HSE06 hybrid DFT predicts that a neutral Se vacancy (site 4 of 7) in W2Mo2SSe7 (Pm) (24-atom cell) has a calculated widest gap near the Fermi level of 0.981 eV and a calculated gap between filled and empty levels of 0.981 eV.
DFT-LDA gives the (010) surface of monoclinic GeSi2N4 (P21/m) (4.4 Å thick) an electron affinity of 5.50 eV.
PBE0@PBE gives the (010) surface of monoclinic barium selenite (P21/m) (8.5 Å thick) an ionization potential of 7.36 eV.
DFT (PBE) gives the (0001) surface of eta-TiNi3 (18.7 Å thick) (remark: doubtful) a density of states within about 0.2 eV of the Fermi level of 0.292 states/eV per atom.
SevenNet-l3i5 (machine-learned potential) predicts that the (110) surface of zinc-blende boron arsenide (6.7 Å thick) has a surface energy of 1.06 J/m².
DFT (PBE) gives a (101) film of MnGa (about 9 Å thick ({111} on the underlying cubic axes)) a net magnetic moment of 1.39 μB per atom.
PW91 predicts that Co4HfZrSi4 (C2/m) has a density of states within about 0.2 eV of the Fermi level of 0.552 states/eV per atom.
r²SCAN+rVV10 gives TaSnSe4 (P-3m1) a density of states within about 0.4 eV of the Fermi level of 0.304 states/eV per atom.
DFT (PBEsol) gives the (0001) surface of rhombohedral gadolinium oxide (R-3c) (5.0 Å thick) a largest spin moment on one atom of 6.772 μB.
PBEsol+D3(BJ) predicts that Hg2ZnSe3 (C2) has a calculated widest gap near the Fermi level of 0.884 eV and a calculated gap between filled and empty levels of 0.884 eV.
HSE06@PBE gives an isolated sheet of monoclinic HfZrSn2S8 (Pm) (layer number N = 1) a calculated band gap of 2.22 eV.
PBE+D3(BJ) gives an isolated sheet of monoclinic ordered Hf0.5Zr0.5Se2 (C2/m) (2-layer) an ionization potential of 5.46 eV.
DFT (PBE) predicts that the (010) surface of MnP-type zirconium monotelluride (7.6 Å thick) has a work function of 3.80 eV.
DFT-LDA predicts that the (0001) surface of α-quartz germanium dioxide (7.6 Å thick) has an electron affinity of 5.85 eV.
DFT (PBE) gives a (110)-cut slab of PtNiGeSi (approximately 7 Å in thickness, {110}-oriented in the parent tetragonal frame, titanium in place of the outermost germanium) a density of states within about 0.2 eV of the Fermi level of 0.565 states/eV per atom.
DFT (PBEsol) gives Hf-site W in monoclinic ordered Hf0.25Ti0.75Si (Pm) (on 1 of 4 sublattice sites) a lattice constant a of 5.009 Å, a lattice constant b of 3.649 Å, a lattice constant c of 6.506 Å, a mean distance from the doped site to its 7 nearest neighbours of 2.619 Å and a change in volume per atom of -1.493 %.
r2SCAN meta-GGA gives the (001) surface of orthorhombic Ta2NbSi6 (C222) (6.6 Å thick) (remark: doubtful: it includes the strain energy of another functional's geometry) a surface energy of 2.53 J/m².
DFT (PBE) gives the (11-20) surface of rhombohedral Mg2CdZnO4 (R3m) (7.8 Å thick) a surface energy of 1.27 J/m².
r2SCAN meta-GGA predicts that a neutral Mg-on-P antisite in MgPd5P (P4/mmm) (28-atom cell) has a density of states within about 0.4 eV of the Fermi level of 0.438 states/eV per atom.
r2SCAN meta-GGA gives the (010) surface of monoclinic ordered GaAs0.5P0.5 (Cm) (5.9 Å thick) a calculated smallest direct gap of 1.590 eV. Experiment gives GaAs0.5P0.5 (alloy, F-43m) a smallest direct gap of 2.04 eV (polycrystal, 1e+17 carriers per cm³, 300 K, electroreflectance).
MACE-MPA-0 (machine-learned potential) gives triclinic CsZnBAsPO8 (P1) a transverse speed of sound in a polycrystal of 2.029 km/s and an elastic Debye temperature of 266.8 K.
r2SCAN meta-GGA gives neutral Co on the Ni site (site 1 of 2) in orthorhombic CoNiSi4 (Imma) (24-atom supercell) a density of states within about 0.4 eV of the Fermi level of 0.215 states/eV per atom.
HSE06 hybrid DFT predicts that an isolated sheet of tungsten ditelluride has an ionization potential of 5.05 eV.
DFT (PBE) predicts that the (110) surface of tetragonal NiAg2Al3 (P4/mmm) (6.3 Å thick) has a surface energy of 0.97 J/m².
MS2 predicts that a neutral Te-site vacancy (3-fold site) in a sheet of Sb2SSeTe (pure-element reservoirs, 20-atom supercell) (remark: doubtful: it includes the strain energy of another functional's geometry) has a formation energy of 1.20 eV.
DFT (PBE) predicts that an isolated sheet of AlBN2 has an ionization potential of 5.29 eV.
HSE06@PBE predicts that the (010) surface of K4NaCl5 (Immm) (9.2 Å film) has a calculated band gap of 6.19 eV.
DFT (PBE) predicts that the (110) surface of roquesite (copper indium sulfide) (5.9 Å thick) has a surface energy of 0.39 J/m².
DFT (PBEsol) predicts that SnGe3S6Se2 (P1) (remark: doubtful) has a hole mass (harmonic mean over directions) of 0.580 m_e.
r²SCAN+rVV10 gives a neutral N-site vacancy (site 3 of 4) in trigonal Nb4WCN4 (P3m1) (40-atom supercell) a density of states within about 0.4 eV of the Fermi level of 0.306 states/eV per atom.
PBE+U predicts that a (100)-cut slab of ordered Mg0.5Zn0.5F2 (approximately 13 Å in thickness, {110}-oriented in the parent tetragonal frame, bromine in place of the outermost fluorine) has an ionization potential of 5.38 eV.
DFT (PBEsol) gives monoclinic WMo2 (C2/m) a density of states within about 0.4 eV of the Fermi level of 0.582 states/eV per atom.